Calculated properties

Task: estimate the result of a mean-field microkinetic model on rev-vdW-DF2 (worse than guessing on published processes) for CuCp(P(CH3)3)/O2 thermal ALD of Cu on Cu(111) (doses: 10 Pa for 2 s then 100 Pa for 10 s, with 5 s purges) (remark: this model missed its lab check; the growth of metal is probably false, as such processes give oxides; the precursor already loosens a ligand as it lands; the model has no sink for the precursor's carbon, so any that stays limits growth; saturation is unsure, as dense layers rebuild the surface; no growth of Cu, with solid C favoured; that may be false, as this functional puts deposition too far uphill).
Answer: net Cu GPC at 100 °C 0.0096 atoms/nm²